{"compound": "clean W(110)", "system": "(dimethylamino)dimethyl(octyl)silane adsorbed, 1.48 nm² of surface per supercell", "method": "transition-state theory on rev-vdW-DF2//r2SCAN+rVV10", "remark": "this method missed its lab check on desorption; crowded by its periodic images", "activation energy for molecular desorption from the Arrhenius equation at 250 °C [eV]": 1.94, "log10 of the first-order rate constant for molecular desorption in s⁻¹ at 150 °C": -1.6, "log10 of the first-order rate constant for molecular desorption in s⁻¹ at 250 °C": 2.8, "log10 of the first-order rate constant for molecular desorption in s⁻¹ at 350 °C": 5.8, "log10 of the first-order rate constant for molecular desorption in s⁻¹ at 450 °C": 8.0}
{"compound": "amorphous SiO2 with 4.1 OH per 100 Å² of surface", "system": "(ethylcyclopentadienyl)(pyrrolyl)ruthenium adsorbed, 1.45 nm² of surface per supercell", "method": "transition-state theory on rev-vdW-DF2//r2SCAN+rVV10", "remark": "not checked against measurements; one patch of a glass that a learned potential made; the slab has a lower form", "activation energy for molecular desorption from the Arrhenius equation at 250 °C [eV]": 1.35, "log10 of the first-order rate constant for molecular desorption in s⁻¹ at 150 °C": 2.6, "log10 of the first-order rate constant for molecular desorption in s⁻¹ at 250 °C": 5.7, "log10 of the first-order rate constant for molecular desorption in s⁻¹ at 350 °C": 7.8, "log10 of the first-order rate constant for molecular desorption in s⁻¹ at 450 °C": 9.3}
{"compound": "amorphous HfO2 with 6.7 OH per 100 Å² of surface", "system": "tetrakis(dimethylamido)hafnium adsorbed on a full inhibitor layer of ethanethiol (bound by EtSH + OH* → C2H5S* + H2O; 3.3 per nm²), less one molecule per cell,, 1.19 nm² of surface per supercell", "method": "transition-state theory on ωB97M-V//r2SCAN+rVV10", "remark": "not checked against measurements; one patch of a glass that a learned potential made; with estimated vibrations", "activation energy for molecular desorption from the Arrhenius equation at 250 °C [eV]": 1.23, "log10 of the first-order rate constant for molecular desorption in s⁻¹ at 150 °C": 4.4, "log10 of the first-order rate constant for molecular desorption in s⁻¹ at 250 °C": 7.3, "log10 of the first-order rate constant for molecular desorption in s⁻¹ at 350 °C": 9.1}
{"compound": "amorphous Al2O3 with 7.2 OH per nm²", "system": "MoO2Cl2 adsorbed on a full inhibitor layer of phenol (bound by phenol + OH* → C6H5O* + H2O; 3.6 per nm²), 1.11 nm² cell", "method": "transition-state theory on r2SCAN+rVV10", "remark": "not checked against measurements; one patch of a glass that a learned potential made; the slab has a lower form; with estimated vibrations", "activation energy for molecular desorption from the Arrhenius equation at 400 °C [eV]": 0.44, "log10 of the frequency factor for molecular desorption in s⁻¹ at 400 °C": 16.4, "log10 of the first-order rate constant for molecular desorption in s⁻¹ at 250 °C": 12.1, "log10 of the first-order rate constant for molecular desorption in s⁻¹ at 400 °C": 13.1}